Computed values

| crystal | symmetry | method | remark | ΔH_f [eV atom⁻¹] |
|---|---|---|---|---|
| ordered SnS0.25Se0.75 | P-1 | MACE-MPA-0 (machine-learned potential) | doubtful: it includes the strain energy of another functional's geometry | -0.42 |
| GeSi5C6 | P3m1 | GGA-PBEsol | doubtful: it includes the strain energy of another functional's geometry | -0.15 |
| ordered In0.8Al0.2P0.6Sb0.4 | R3m | vdW-DF2 | - | -0.18 |
| GePb4 | R-3m | GGA-PBE | - | 0.24 |
| InNi4Ge | P-6m2 | GGA-PBE | - | -0.12 |
| ordered In0.5Ga0.5P0.5As0.5 | P3m1 | PET-OMat-S (machine-learned potential) | - | -0.28 |
| InSc6N7 | C2/m | r2SCAN+rVV10 | - | -1.93 |
| lead scandium tantalate | Amm2 | vdW-DF | doubtful: it includes the strain energy of another functional's geometry | -2.59 |
| PtZrS4 | P2/m | DFT-LDA | doubtful: it includes the strain energy of another functional's geometry | -1.00 |
| Cu3Bi2PS6 | P-3m1 | GGA-PBE | - | -0.06 |
| In2Y3N5 | R-3m | GGA-PBE | doubtful: it includes the strain energy of another functional's geometry | -0.91 |
| NiPtCo2Si4 | Pm | WC | doubtful: it includes the strain energy of another functional's geometry | -0.63 |
| Sn2CuAg5 | Pmm2 | r²SCAN | - | 0.06 |
| ordered Na0.5Li0.5Ta0.5Nb0.5O3 | R3 | r²SCAN | doubtful: it includes the strain energy of another functional's geometry | -2.87 |
| ordered InP0.5As0.5 | Pmn21 | r2SCAN+D3(BJ)-ATM | - | -0.37 |
| GaIrTh | P-62m | r²SCAN | - | -0.99 |
| Be3CdTe4 | Cm | DFT-LDA | doubtful: it includes the strain energy of another functional's geometry | -0.30 |
| Li3Cl2F | I4/mmm | SevenNet-0+D3(BJ) (machine-learned potential) | - | -2.26 |
| NiTi7Si8 | Cm | vdW-DF-cx | doubtful: it includes the strain energy of another functional's geometry | -0.68 |
| Mn4GaAlB4 | Cmmm | MACE-MPA-0 (machine-learned potential) | - | -0.42 |
| InZnFeCr | P4mm | SevenNet-0 (machine-learned potential) | - | 0.21 |
| Cd5Se4Te | C2/m | PET-OMat-S (machine-learned potential) | - | -0.44 |
| NiFeO2 | P2/m | DFT-LDA | doubtful: it includes the strain energy of another functional's geometry | -0.98 |
| Hf2SrPbO6 | Pmm2 | GGA-PBE | doubtful: it includes the strain energy of another functional's geometry | -2.99 |
| VTiO4 | Cmmm | GGA-PBE | - | -2.67 |
| Ti2ZrSi3O12 | P1 | WC | doubtful: it includes the strain energy of another functional's geometry | -2.95 |
| In5Cu2 | I4/mmm | r²SCAN | doubtful: it includes the strain energy of another functional's geometry | 0.08 |
| Ni3Mg4 | C2/m | GGA-PBEsol | - | -0.03 |
| Ga2FeSe4 | I-42m | GGA-PBE | - | -0.45 |
| V4Na3O8 | Pmmn | PBE+U | - | -2.37 |
| GeSc2Se2Te2 | Imm2 | r²SCAN | - | -1.12 |
| Ta2CrMoP4 | P3m1 | PET-OMat-S (machine-learned potential) | - | -0.72 |